Calculated properties

Formula & Case & Theory & Remark & Result \\
\hline
MoO$_{2}$Cl$_{2}$ on the Si-terminated tetragonal MoSi$_{2}$(112) surface at an initial Cl coverage of 4.8 atoms/nm² & 1.24 nm² cell & rev-vdW-DF2 & the surface itself rearranges; the layer rearranges into a higher form than its reference, and a lower one may exist & smallest bond length between Mo of the adsorbate and Si of the surface 2.43 angstrom; nearest-neighbour distance from adsorbate Mo to surface Mo 2.62 angstrom; smallest bond length between Cl of the adsorbate and Si of the surface 2.25 angstrom; smallest bond length between O of the adsorbate and Si of the surface 1.66 angstrom; smallest bond length between O of the adsorbate and Mo of the surface 2.18 angstrom; longest intra-adsorbate Mo-Cl bond length 2.50 angstrom \\
MoOBr3 adsorbed on Si-terminated Mo3Si(110) & - & rev-vdW-DF2 & some starts fell apart, so it may be short-lived & smallest bond length between Mo of the adsorbate and Si of the surface 2.47 angstrom; nearest-neighbour distance from adsorbate Mo to surface Mo 2.65 angstrom; smallest bond length between Br of the adsorbate and Si of the surface 2.58 angstrom; smallest bond length between Br of the adsorbate and Mo of the surface 2.73 angstrom; smallest bond length between O of the adsorbate and Si of the surface 1.73 angstrom; smallest bond length between O of the adsorbate and Mo of the surface 2.16 angstrom \\
adsorbed MoCl$_{3}$ on Si-terminated Mo$_{5}$Si$_{3}$(110) & - & rev-vdW-DF2 & - & smallest bond length between Mo of the adsorbate and Si of the surface 2.43 angstrom; nearest-neighbour distance from adsorbate Mo to surface Mo 2.94 angstrom; smallest bond length between Cl of the adsorbate and Mo of the surface 2.47 angstrom; longest intra-adsorbate Mo-Cl bond length 2.85 angstrom \\